Calculated properties

compound	case	theory	remark	result
silanol-terminated SiO₂ (α-cristobalite, (101) face) with 4.9 single ≡Si–OH sites per nm²	N atom (in C9H24HfN3O3; bonded to 2 C and Hf; one of 3 alike) of the adsorbed product of the step O-Hf(NEtMe)3* + O3 → O-Hf(NEtMe)2(NMeCHMe-OOOH)* (earlier: Hf(NEtMe)4 binds at O-H and loses NEtMe as HNEtMe), surface coverage 0.61 nm⁻²	r²SCAN+rVV10	the product may have lower forms	bond length N-C 1.45 Å; bond length N-Hf 2.04 Å; height above the adsorbate-free surface's top heavy atom 2.4 Å
amorphous mixed oxide of indium, gallium and zinc in the atomic proportions 3:1:2	In atom (bonded to 6 O; 3.46 Å from the defect) at interstitial H (charge -1; as H on metal; nearest metals Zn at 1.8 Å, In at 1.9 Å, Zn at 2.5 Å, In at 2.7 Å and Ga at 3.3 Å)	r2SCAN	not checked against measurements; a learned potential made the glass; usually not the lowest form at this charge; includes a lasting rearrangement of the glass; without the cell's charged background, about 0.2 eV higher per unit of positive charge; with the core hole its sign may differ	initial-state In 1s binding-energy shift (relative to its element's mean in the defect-free film) 0.22 eV; initial-state In 1s binding-energy shift (relative to the same atom without the defect) 0.01 eV
wurtzite AlN co-doped with Ca (8.33% of cation sites) and Ti (8.33% of cation sites)	(0001) film, equibiaxial strain -2%, one SQS realization, cell contents Al₄₀Ca₄Ti₄N₄₈	r²SCAN+rVV10	-	effective coordination number of N 3.7; mean bond length of N 1.888 Å
gas-phase formation of Ta(SiH₃)(CH₃)₂Cl₂ and CH₄ from Ta(CH₃)₃Cl₂ and SiH₄ by silylation	-	transition-state theory with Eckart tunneling on r²SCAN-D4//ωB97X-D3(BJ)	not checked against measurements	log10 of the rate constant in cm³ molecule⁻¹ s⁻¹ (100 °C, high-pressure limit) -30.0; log10 of the rate constant in cm³ molecule⁻¹ s⁻¹ (200 °C, high-pressure limit) -26.5; log10 of the rate constant in cm³ molecule⁻¹ s⁻¹ (300 °C, high-pressure limit) -24.2; log10 of the rate constant in cm³ molecule⁻¹ s⁻¹ (400 °C, high-pressure limit) -22.5